Q: What does r2SCAN+U shifted to the HSE06 gap give for CsF$_6$InMn (space group Imma)?
A: The onset of direct absorption at 1 per μm is 4.13 eV, the computed onset above band gap is 0.62 eV, the onset of direct absorption at 10 per μm is 7.79 eV, the direct absorption at 589 nm is 0.00 per μm and the efficiency of an ideal solar cell 0.5 μm thick by direct absorption is 0.1 %.

Task: estimate the r2SCAN+U result for Ca$_2$MnO$_6$Sb (space group P2$_1$/m).
Answer: electrons per atom (filled shells, Mn 3d) 4.9, band centre from the valence band top (filled shells, Mn 3d) -3.46 eV, electrons per atom (filled shells, Sb 5s) 0.6, band centre from the valence band top (filled shells, Sb 5s) -8.74 eV, electrons per atom (filled shells, Sb 5p) 1.1 and band centre from the valence band top (filled shells, Sb 5p) -5.43 eV

Q: What does r²SCAN give for HfNb4Sb4 (space group I4/m)?
A: The colour CIELAB (L*) is 75, the colour CIELAB (a*) is 2, the colour CIELAB (b*) is 2 and the colour CIELAB (C*) is 3.

Task: estimate the r²SCAN result for Ca2Pt2In3Sn (space group Cm).
Answer: formation energy -0.82 eV per atom